compound & case & functional & remark & result \\
\hline
the gas-phase insertion TaF5 + SiH2 → Ta(SiH2F)F4 & - & ωB97M-V//ωB97X-D3(BJ) & this method missed its lab check on transition metals' reaction enthalpies & 298 K reaction enthalpy -165.2 kJ/mol; Gibbs free energy of reaction at 100 °C and 1 bar -113.8 kJ/mol; Gibbs free energy of reaction at 200 °C and 1 bar -99.4 kJ/mol; Gibbs free energy of reaction at 300 °C and 1 bar -85.1 kJ/mol; Gibbs free energy of reaction at 400 °C and 1 bar -70.8 kJ/mol \\
gas-phase reaction Al(CH3CH(CH2)CH3)2(dmap) → AlH(CH3CH(CH2)CH3)(dmap) + CH3C(CH2)CH3 & dmap: 1-dimethylamino-2-propoxide & CCSD(T)//PBE0-D3(BJ) & the same calculation in ωB97M-V missed its lab check & ΔH_298K of reaction 101.5 kJ/mol \\
vapor-phase conversion of HfI4 and AlCl3 into HfClI3 and AlCl2I by exchange of ligands & - & ωB97M-V//ωB97X-D3(BJ) & not checked against measurements & 298 K reaction enthalpy -5.0 kJ/mol; Gibbs free energy of reaction at 100 °C and 1 bar -15.0 kJ/mol; Gibbs free energy of reaction at 200 °C and 1 bar -17.8 kJ/mol; Gibbs free energy of reaction at 300 °C and 1 bar -20.6 kJ/mol; Gibbs free energy of reaction at 400 °C and 1 bar -23.4 kJ/mol \\
gas-phase reaction Ru(hfac)2(CO)2 + H2 → RuH(hfac)(CO)2 + Hhfac & hfac: hexafluoroacetylacetonato & ωB97M-V//PBE0-D3(BJ) & not checked against measurements & ΔH_298K for the reaction 76.7 kJ/mol; ΔG (298 K, 1 bar) 48 kJ/mol; ΔG (500 K, 1 bar) 27 kJ/mol; ΔG (700 K, 1 bar) 7 kJ/mol \\